Calculated properties

HSE06 gives a N–Li defect pair (N_O–Li_Zn) in indium gallium zinc oxide InGaZnO4 (P2/m) (Ga and Zn ordered in rows, charge +3, spin 1/2, on the O site with 2 Ga and 2 Zn at a mean 1.99 Å, about C1 symmetry, nucleus: Zn with 4 O at 1.93 to 2.16 Å, 3.01 Å from the atom with the most spin) a zinc-67 nuclear quadrupole coupling constant (NQCC) of 49.5 MHz, a η_EFG of 0.15, an integrated spin magnetization in the atom's Voronoi volume of 0.002 electrons and a N_d↑ − N_d↓ in the atom's PAW sphere of 0.001 electrons.
HSE06 gives a vacancy–In defect pair (V_Zn–In_Zn) in zinc oxide ZnO (charge 0, spin 1/2, about C1 symmetry, nucleus: Zn with 4 O at 1.92 to 2.01 Å, 2.01 Å from the atom with the most spin) a zinc-67 nuclear quadrupole coupling constant (NQCC) of 17.3 MHz, a η_EFG of 0.26, an integrated spin magnetization in the atom's Voronoi volume of 0.007 electrons, a PAW-sphere s spin population of the atom of -0.004 electrons, a l = 1 component of the spin population in the atom's PAW sphere of -0.007 electrons and a N_d↑ − N_d↓ in the atom's PAW sphere of 0.018 electrons.
PBEsol on HSE06 geometries predicts that a Zn substitutional in Si (charge -1, spin 1/2, about Cs symmetry, nucleus: Zn with 4 Si at 2.35 to 2.50 Å, part of the defect, 2.5 Å from the atom with the most spin) has a zinc-67 nuclear quadrupole coupling constant (NQCC) of 27.2 MHz and an integrated spin magnetization in the atom's Voronoi volume of 0.094 electrons.